First-principles data

Q: What does ωB97M-V//ωB97X-D3(BJ) give for the gas-phase silylation Mo(CH2CHCH2)Cp(CO)2 + Si2Cl6 → Mo(SiCl3)Cp(CO)2 + SiCl3CH2CHCH2 (remark: not checked against measurements; an atom bridges the metal and another atom in the product)?
A: The H(products) − H(reactants) at 298 K is -2.4 kJ mol⁻¹, the molar Gibbs energy change on reaction at 100 °C and a pressure of 1 bar is -15.0 kJ mol⁻¹, the molar Gibbs energy change on reaction at 200 °C and a pressure of 1 bar is -18.3 kJ mol⁻¹, the molar Gibbs energy change on reaction at 300 °C and a pressure of 1 bar is -21.6 kJ mol⁻¹ and the molar Gibbs energy change on reaction at 400 °C and a pressure of 1 bar is -24.8 kJ mol⁻¹.

Q: What does PW6B95-D3(BJ)//ωB97X-D3(BJ) give for the insertion reaction B(CH3)3 + GeH2 → CH3B(CH3)GeH2CH3 in the gas phase?
A: The H(products) − H(reactants) at 298 K is -120.4 kJ mol⁻¹.

Q: What does CCSD(T)//ωB97X-D3(BJ) give for InF3 + TiCl4 → InClF2 + TiCl3F (gas-phase ligand exchange) (remark: not checked against measurements)?
A: The H(products) − H(reactants) at 298 K is -77.4 kJ mol⁻¹.

Task: estimate the r2SCAN-D4//ωB97X-D3(BJ) result for the gas-phase silylation BBr3 + SiHCl3 → BBr2SiCl3 + HBr (remark: not checked against measurements).
Answer: H(products) − H(reactants) at 298 K 73.1 kJ mol⁻¹

Task: estimate the r2SCAN-D4//ωB97X-D3(BJ) result for TaH(CH3)3Cl + AlH3 → TaH2(CH3)3 + AlH2Cl (gas-phase ligand exchange) (remark: not checked against measurements).
Answer: H(products) − H(reactants) at 298 K 16.0 kJ mol⁻¹

Q: What does CCSD(T)//ωB97X-D3(BJ) give for RuOF4 + Zn(C2H5)2 → RuO(C2H5)F3 + Zn(C2H5)F (gas-phase ligand exchange) (remark: not checked against measurements)?
A: The H(products) − H(reactants) at 298 K is -186.9 kJ mol⁻¹.

Task: estimate the ωB97M-V//ωB97X-D3(BJ) result for the gas-phase abstraction IrCl3 + SiCl3 → IrCl2 + SiCl4 (remark: this method missed its lab check on transition metals' reaction enthalpies; strong spin-orbit coupling is left out).
Answer: H(products) − H(reactants) at 298 K -241.4 kJ mol⁻¹, molar Gibbs energy change on reaction at 100 °C and a pressure of 1 bar -224.6 kJ mol⁻¹, molar Gibbs energy change on reaction at 200 °C and a pressure of 1 bar -220.0 kJ mol⁻¹, molar Gibbs energy change on reaction at 300 °C and a pressure of 1 bar -215.4 kJ mol⁻¹ and molar Gibbs energy change on reaction at 400 °C and a pressure of 1 bar -210.8 kJ mol⁻¹

Task: estimate the r2SCAN+rVV10//PBE0-D3(BJ) result for the gas-phase reaction CH3CH2NCH2 → C2H4 + CH2NH (remark: not checked against measurements).
Answer: 298 K enthalpy of reaction 102.6 kJ mol⁻¹

Task: estimate the ωB97M-V//ωB97X-D3(BJ) result for the bimolecular gas-phase abstraction step OH + Sn(CH3)4 → H2O + Sn(CH2)(CH3)3.
Answer: H(products) − H(reactants) at 298 K -59.9 kJ mol⁻¹, molar Gibbs energy change on reaction at 100 °C and a pressure of 1 bar -74.5 kJ mol⁻¹, molar Gibbs energy change on reaction at 200 °C and a pressure of 1 bar -78.4 kJ mol⁻¹, molar Gibbs energy change on reaction at 300 °C and a pressure of 1 bar -82.3 kJ mol⁻¹ and molar Gibbs energy change on reaction at 400 °C and a pressure of 1 bar -86.1 kJ mol⁻¹

Q: What does PW6B95-D3(BJ)//ωB97X-D3(BJ) give for the bimolecular gas-phase abstraction step GeH3 + WOCl4 → GeH3Cl + WOCl3 (remark: the same calculation in ωB97M-V missed its lab check on transition metals' reaction enthalpies; strong spin-orbit coupling is left out)?
A: The H(products) − H(reactants) at 298 K is -122.9 kJ mol⁻¹.

Task: estimate the ωB97M-V//ωB97X-D3(BJ) result for the reaction Ni(C3H5)(C5H5) + BCl3 → NiCl(C5H5) + BCl2CH2CHCH2 in the gas phase (remark: not checked against measurements).
Answer: H(products) − H(reactants) at 298 K -16.5 kJ mol⁻¹, molar Gibbs energy change on reaction at 100 °C and a pressure of 1 bar -32.1 kJ mol⁻¹, molar Gibbs energy change on reaction at 200 °C and a pressure of 1 bar -35.3 kJ mol⁻¹, molar Gibbs energy change on reaction at 300 °C and a pressure of 1 bar -38.3 kJ mol⁻¹ and molar Gibbs energy change on reaction at 400 °C and a pressure of 1 bar -41.1 kJ mol⁻¹

Q: What does PW6B95-D3(BJ)//ωB97X-D3(BJ) give for SnHCl3 + AlH3 → SnH2Cl2 + AlH2Cl (gas-phase ligand exchange) (remark: not checked against measurements)?
A: The H(products) − H(reactants) at 298 K is -84.4 kJ mol⁻¹.